Q: What does PBEsol, with HSE06's band energies give for the cadmium beryllium telluride Cd₄BeTe₅ (I-4, tetragonal)?
A: The product of the hole mobility and the 3/2 power of the relative DOS effective mass is 57 cm² V⁻¹ s⁻¹ and the μh ⊥ c (tetragonal, trigonal or hexagonal) is 100 cm² V⁻¹ s⁻¹.

Task: estimate the r²SCAN result for KCu(CO₃)F (Pmc2₁, orthorhombic).
Answer: density 3.35 g/cc, decomposition energy ΔEd (compound minus competing phases) -17 meV atom⁻¹ and atomisation energy per atom 4.82 eV atom⁻¹

Task: estimate the r²SCAN result for ordered Ba₀.₅Sr₀.₅O (R-3m, rhombohedral).
Answer: phonon thermal conductivity κph in the direction where it is highest, from the Boltzmann equation with r2SCAN at 300 K 3.96 W m⁻¹ K⁻¹

Q: What does HSE give for KOH (P2₁/c, monoclinic)?
A: The calculated electronic band gap is 5.60 eV.